formula & case & theory & computed band gap of the thin slab before the reaction step (surface states included) [eV] & energy of the slab's highest occupied state with respect to vacuum prior to reaction [eV] & E_LUMO − E_vac of the slab before reaction [eV] & computed HOMO–LUMO gap of the thin slab after reaction (including surface states, any gaseous by-product removed) [eV] & vacuum-aligned highest occupied eigenvalue of the slab in the final state without any gas-phase product [eV] & E_LUMO of the reacted slab vs. vacuum (any gas-phase product removed) [eV] \\
\hline
(101) face of α-cristobalite (SiO2) bearing 4.9 single silanols (≡Si–OH) per square nanometre & reaction O-H* + Al2Me6 → O-Al2Me5* + CH4 (first ligand exchange), 1.63 nm² surface cell & HSE06-D3(BJ)//r2SCAN+rVV10 & 7.75 & -9.20 & -1.44 & 5.49 & -6.85 & -1.37 \\